Computed values

formula, space group, case, theory, remark, surface energy [J/m2]
Pt₃Li₂B, "P4₃32, #212", (111) surface plane, r2SCAN meta-GGA, -, 1.39
C40 NbSi₂, -, (112̄1) surface plane, r2SCAN meta-GGA, -, 2.04
W₁₇TaZn₁₈N₃₆, "P6̄m2, #187", (101̄0) surface plane, r2SCAN meta-GGA, -, 2.41
Tl₃GeTe₃, "P1̄, #2", (101̄) surface plane, r²SCAN+rVV10, -, 0.28
Zn₄Ru, "I4/m, #87", (101) surface plane, r2SCAN meta-GGA, -, 1.42
GaAuZn₂O₄, "I4̄2m, #121", (101) surface plane, r2SCAN meta-GGA, perhaps lowered by a distortion, 0.89
SrCu6Si2, P4/mmm, (113) surface, r2SCAN meta-GGA, -, 1.28
NbTa, "Cmmm, #65", (110) surface plane, r2SCAN meta-GGA, -, 2.72
SbTe, P-3m1, (0001) surface, vdW-DF3-opt2, -, 0.20
HgAg₂SiSeS₃, "Cm, #8", (001) surface plane, r2SCAN meta-GGA, may be polar, 0.90
MgCa₃Se₄, "P4/mmm, #123", (110) surface plane, r²SCAN+rVV10, -, 0.50
Pb₃CuY₅, "P6₃/mcm, #193", (101̄2) surface plane, r²SCAN+rVV10, -, 1.23